According to DFT (r2SCAN), O-doped SiGe (F-43m, 7.3×10²⁰ cm⁻³, 3.12% of Ge sites substituted) (ordered alloy, periodic array of neutral dopants, at the undoped r2SCAN lattice, second-lowest competing form, site symmetry -43m) (remark: not checked against measurements) has an energy relative to the favoured configuration with site symmetry mm2 of 1.18 eV, a mean nearest-neighbour distance of oxygen of 2.158 angstrom and an off-site displacement of the oxygen atom of 0.00 angstrom.